Computed values

| Formula | System | Method | Total spin-up minus spin-down population of the C atoms [electrons] | Total spin-up minus spin-down population of the P atoms [electrons] | Total spin-up minus spin-down population of the Si atoms [electrons] |
|---|---|---|---|---|---|
| 4H-SiC | vacancy–phosphorus complex (V_C–P_Si), 4H polytype, q = 0, S = 1/2, kk configuration on C and Si sites, near-Cs symmetry | PBEsol on HSE06 geometries | 0.31 | 0.03 | 0.66 |